DFT results

With RPBE//r2SCAN+rVV10, we obtain for the reaction ZrH2* + F* + SiH4(g) → ZrH3* + SiH3F(g) at a top Zr atom (originally bonded to 6 F; already out on the surface, 6.4 Å from its lattice site) on F-terminated m-ZrO2(-111) (18.0 F nm⁻²) (in a rebuilt form of the surface, 1.33 nm² cell) (remark: not checked against measurements; includes a rearrangement of the surface; the surface has many rebuilt forms, and lower ones may exist; the surface is metastable, as it has a lower form) a reaction energy of the ligand's uptake of 0.37 eV.